First-principles data

W₂Mo₂GeSi₇ (Pm, No. 6), neutral germanium-on-molybdenum antisite defect (site 2 of 2), pure-element reservoirs, 24-atom supercell
functional: PBE
remark: doubtful: it includes the strain energy of another functional's geometry
formation energy: 5.8 eV

GeSi₂C₂Sn (P3m1, No. 156), neutral tin-on-carbon antisite defect (next to 3 Si and 1 Sn), pure-element reservoirs, 24-atom supercell
functional: PW91
remark: doubtful: it includes the strain energy of another functional's geometry
formation energy: 1.1 eV

YSc₃In₂N₆ (Pmm2, No. 25), neutral interstitial nitrogen, pure-element reservoirs, 24-atom supercell
functional: PBE
formation energy: 2.4 eV

stishovite (silica), neutral missing oxygen atom, 24-atom supercell, O-rich conditions
functional: MACE-MPA-0 (machine-learned potential)
formation energy: 7.5 eV

InGaAs2 (P-4m2), neutral In vacancy (site 1 of 2), 24-atom cell, from the pure elements
functional: PBEsol
formation energy: 3.1 eV

In₆Se₅S (Cm, No. 8), neutral missing selenium atom (site 3 of 5), pure-element reservoirs, 36-atom supercell
functional: PBE+D3
remark: doubtful: it includes the strain energy of another functional's geometry
formation energy: 2.2 eV

IrPdGe (P4/nmm), neutral Ge vacancy, 24-atom cell, from the pure elements
functional: PBEsol
remark: doubtful: the cell's symmetry or starting geometry may have kept it from a lower structure
formation energy: 3.4 eV

Ga₅AlN₄P₂ (P3m1, No. 156), neutral aluminum-on-phosphorus antisite defect (next to 4 Ga), pure-element reservoirs, 36-atom supercell
functional: PBE
formation energy: 2.1 eV